compound	case	method	remark	result
amorphous Al2O3	one H2O molecule, at one cell's lowest site, centred 2 Å from the nearest atom of the undisturbed glass, closest contact H to O 1.42 Å, at rest	r²SCAN+rVV10	a learned potential made the glass; for the intact gas, which may also react with the glass	QTAIM charge of the molecule -0.10 e; maximum bond length in the molecule 1.014 angstrom; max. atomic displ. (host atoms) 0.22 angstrom; glass strain energy 0.80 eV
the gas-phase reaction SiH2(CH3)2 → SiH(CH3)2 + H	-	optB88-vdW//PBE0-D3(BJ)	not checked against measurements	ΔHr(T = 298 K) 381.5 kJ mol⁻¹